DFT results

Crystal  Space group  System  measured  Functional  Result
Sb2 Sc3 Te1  P6₃/mmc, No. 194  temperature: 300  -  self-consistent phonons (a learned potential corrected by r2SCAN+rVV10, on DFT's structure as the potential relaxed it when warm)  SCPH lowest static phonon frequency of the superlattice at 300 K with an interatomic potential corrected to the r2SCAN level 26 cm⁻¹; static frequency of the softest cell-doubling mode at 300 K (SCPH, r2SCAN-corrected potential) 26 cm⁻¹; static SCPH frequency of the lowest zone-center optical mode at 300 K using an r2SCAN-corrected MLIP 49 cm⁻¹; anharmonicity score σ^A with quantum zero-point fluctuations at 300 K from SCPH using an r2SCAN-corrected machine-learned potential 0.19; SCPH atomic volume at 300 K using an r2SCAN-corrected potential 25.49 Å3/atom; vibrational free energy at 300 K from SCPH with an r2SCAN-corrected potential -28.9 meV/atom
Li1 Mo2 Na1 O12 V2  P1, No. 1  -  -  r2SCAN+rVV10  ρ 4.15 g/cm^3; cohesive energy 5.57 eV/atom
Rb6PdGe4Cl24  C2/m  (101) surface  -  r2SCAN  surface energy σ 0.1 J/m2
TiTaRu4AlSi  P4/mmm  temperature: 300, mass of: Ta, mass: 145.0  -  Boltzmann equation in r2SCAN, with Ta's mass set to 145  average phonon linewidth-to-frequency ratio at 300 K from the r2SCAN Boltzmann transport equation with the mass of one element modified 0.37 %; coherence fraction κ_C/(κ_P + κ_C) at 300 K from r2SCAN BTE calculations with one element's mass modified 0.75 %; four-phonon scattering fraction for heat-carrying modes at 300 K from the Boltzmann transport equation with r2SCAN and an altered atomic mass for one element 3.1 %; Λ_50 at 300 K (phonon BTE, r2SCAN, mass of one element changed) 36.4 nm
zinc-blende lithium fluoride  -  temperature: 300, grain: 20  LiF (Fm-3m): thermal conductivity = 10 W/(m K) (273 K, isotopically pure 7Li)  Boltzmann equation in r2SCAN+rVV10  r2SCAN BTE lattice thermal conductivity at 300 K, averaged over x, y and z 36.45 W/m·K; smallest principal value of the lattice thermal conductivity tensor at 300 K from the Boltzmann transport equation with r²SCAN 36.45 W/m·K; κ_L anisotropy (max/min) at 300 K from the r²SCAN phonon BTE 1.00; mean ratio of phonon line width to phonon frequency at 300 K (DFT-BTE, r2SCAN) 1.70 %; fractional contribution of intermode tunnelling to κ_ph at T = 300 K from the phonon Boltzmann equation in r2SCAN 1.00 %; r²SCAN+rVV10 κ_l,avg at T = 300 K and grain size d = 20 nm 16.8 W/m·K
Al1 Ga1 Sb2  I4̄2d, No. 122  -  -  r2SCAN+rVV10  volume 29 Å3/atom
Nb3 O12 Pb1 Rb1 W1(101̄1) surface  R3m, No. 160  -  -  r2SCAN  surface energy σ 0.6 J/m2
Be4 O7 Te1  P6₃mc, No. 186  temperature: 300  -  Boltzmann equation in r2SCAN  directionally averaged lattice contribution to the thermal conductivity at 300 K (DFT, r2SCAN) 56.55 W/m·K; smallest principal value of the lattice thermal conductivity tensor at 300 K from the Boltzmann transport equation with r²SCAN 51.05 W/m·K; κ_L anisotropy (max/min) at 300 K from the r²SCAN phonon BTE 1.16; mean relative phonon linewidth at 300 K (r2SCAN) 0.3 %; fractional contribution of intermode tunnelling to κ_ph at T = 300 K from the phonon Boltzmann equation in r2SCAN 0.58 %
Ag1 Cu2 H3 Pd4  I4mm, No. 107  -  -  r2SCAN+rVV10  ρ 10.36 g/cm^3; energy relative to competing phases 12 meV/atom; cohesive energy 3.72 eV/atom; DOS at the Fermi level 0.20 per eV per atom
AgCuMgGeTe4  I-4  temperature: 900, bands: hse06, carriers: holes, doping: 19  -  r2SCAN's bands fitted to HSE06's (with spin-orbit coupling)  band-gap energy of the bands employed, from HSE06 with spin-orbit coupling (SOC) 0.88 eV
Co1 Se1 Si1  P2₁/c, No. 14  -  -  r2SCAN+rVV10  ρ 6.27 g/cm^3; cohesive energy 4.44 eV/atom
Ga3GeSbAs2  Imm2  -  -  r2SCAN  magnetization M 0.0 μ_B/atom
Nb1 W3  Fm3̄m, No. 225  -  -  r2SCAN  volume 16 Å3/atom
As2 Hf1 Sr1(101̄4) surface  R3̄m, No. 166  -  -  r2SCAN+rVV10  surface energy σ 0.7 J/m2
As2 O1 Sr4  I4/mmm, No. 139  -  -  r2SCANh  theoretical E_g (direct) 2.08 eV; theoretical E_g (with SOC) 1.94 eV; ρ 4.47 g/cm^3; energy relative to competing phases -44 meV/atom
O3 Tc1 Zn1  Pca2₁, No. 29  -  -  harmonic phonons (r2SCAN, with PBEsol+U's Born charges)  lowest Γ-point optical phonon frequency (r2SCAN, negative if imaginary) 56 cm⁻¹; maximum Γ-point phonon frequency ω_max (r²SCAN, no non-analytic term correction) 725 cm⁻¹; lowest wavenumber of the cell-doubling phonons calculated with r2SCAN (negative if imaginary) 31 cm⁻¹; softest unstable phonon frequency calculated with the r2SCAN functional (negative, or 0 if there is none) 0 cm⁻¹; upper limit of the r2SCAN phonon spectrum 725 cm⁻¹; average phonon frequency (r2SCAN) 349 cm⁻¹
Bi1 Fe2 O6 Sb1  R3, No. 146  -  -  r2SCAN+U, with HSE06's ε∞  maximum thickness-mode coupling k_t² for longitudinal bulk acoustic waves 50.1 %; maximum longitudinal piezoelectric voltage coefficient 199.1 mV m/N; maximum energy harvesting figure of merit e31,f²/ε 58.0 GPa; maximum thickness-shear mode (TSM) coupling k² 72.0 %
In3AsS3  Cm  (010) surface  -  r2SCAN+rVV10  ionization potential (IP) 5.9 eV
H4 Hf1 Mg1  R3̄m, No. 166  spin-orbit: if heavy  -  the bands' velocities (r2SCAN, with PBEsol's spin-orbit correction)  bare plasma frequency from the r2SCAN functional, after any correction for spin-orbit effects 4.83 eV
Li2LaAlS4  I-42m  -  -  r2SCAN  volume 20 Å3/atom
B3 N1 Zr3(0001) surface  R3̄m, No. 166  -  -  r2SCAN  surface energy σ 2.3 J/m2
Al6 Na2 Zn11  R3̄m, No. 166  -  -  PBEsol  bulk modulus K 66 GPa
As1 Cd4 Sb3(111) surface  P2₁, No. 4  -  -  r2SCAN+rVV10  surface energy σ 0.6 J/m2
LuHO (lutetium hydride oxide)  F4̄3m, No. 216  temperature: 300, grain: 20  -  r2SCAN  max. principal κ_L (300 K, BTE, r2SCAN) 33.26 W/m·K; r2SCAN-BTE orientationally averaged lattice thermal conductivity at 300 K in the isotopically pure limit 33.31 W/m·K; four-phonon (4ph) share of scattering among the phonons responsible for heat transport at 300 K from the Peierls–Boltzmann equation in r2SCAN 8.0 %; mean free path above which phonons carry half of the heat at 300 K (Boltzmann transport, r²SCAN) 87.6 nm; a-axis lattice thermal conductivity at 300 K (r2SCAN, phonon BTE) 33.26 W/m·K; phonon thermal conductivity along b at 300 K from r²SCAN Boltzmann transport calculations 33.26 W/m·K